DFT results

Task: estimate the r2SCAN result for La3InHf5Se3S10 (space group Fmm2).
Answer: formation energy from the elements -1.91 eV atom⁻¹

Task: estimate the r2SCAN result for triclinic ordered In0.5Ga1.5O3 (space group No. 2).
Answer: formation energy from the elements -2.01 eV atom⁻¹